{"formula": "KSc(C2O4)2·2H2O", "sg": "P6222", "xc": "DFT (r2SCAN)", "electronic contribution to the dielectric constant from r2SCAN": 2.35}
{"formula": "LaSeBr", "sg": "P4/nmm", "xc": "DFT (r2SCAN)", "electronic contribution to the dielectric constant from r2SCAN": 5.41}
{"formula": "rock-salt silver chloride", "xc": "DFT (r2SCAN)", "electronic contribution to the dielectric constant from r2SCAN": 4.60, "experiment": "electronic permittivity 4 (table mostly at 300 K)"}
{"formula": "LiLuTe2", "sg": "P-3m1, #164", "xc": "DFT (r2SCAN)", "electronic contribution to the dielectric constant from r2SCAN": 7.91}
{"formula": "Be3P4O13", "sg": "P41212", "xc": "DFT (r2SCAN)", "electronic contribution to the dielectric constant from r2SCAN": 2.29}
{"formula": "Cu3PSeS3", "sg": "Pmn21", "xc": "DFT (r2SCAN)", "electronic contribution to the dielectric constant from r2SCAN": 9.30}
{"formula": "CaTiO3 (calcium titanate)", "sg": "R-3, #148", "xc": "DFT (r2SCAN)", "electronic contribution to the dielectric constant from r2SCAN": 4.34, "experiment": "CaTiO3 (Pnma): electronic permittivity 6 (square of refractive index)"}
{"formula": "Cs3TlCl6", "sg": "R-3c, #167", "xc": "DFT (r2SCAN)", "electronic contribution to the dielectric constant from r2SCAN": 2.65}
{"formula": "AgBS3", "sg": "P21/c", "xc": "DFT (r2SCAN)", "electronic contribution to the dielectric constant from r2SCAN": 5.58}
{"formula": "Ba2BiNbO6", "sg": "R-3", "xc": "DFT (r2SCAN)", "electronic contribution to the dielectric constant from r2SCAN": 5.47}
{"formula": "Ba2LaBiO6", "sg": "R-3", "xc": "DFT (r2SCAN)", "electronic contribution to the dielectric constant from r2SCAN": 4.41}
{"formula": "SnP2Se6", "sg": "P-31c, #163", "xc": "DFT (r2SCAN)", "electronic contribution to the dielectric constant from r2SCAN": 8.18}
{"formula": "BaAu2P4", "sg": "Fddd, #70", "xc": "DFT (r2SCAN)", "electronic contribution to the dielectric constant from r2SCAN": 11.39}
{"formula": "Li2LuYO4", "sg": "I-4m2, #119", "xc": "DFT (r2SCAN)", "electronic contribution to the dielectric constant from r2SCAN": 3.58}
{"formula": "La2LuAlO6", "sg": "R-3, #148", "xc": "DFT (r2SCAN)", "electronic contribution to the dielectric constant from r2SCAN": 4.45}
{"formula": "PdRhSe2I2", "sg": "C2/m, #12", "xc": "DFT (r2SCAN)", "electronic contribution to the dielectric constant from r2SCAN": 17.67}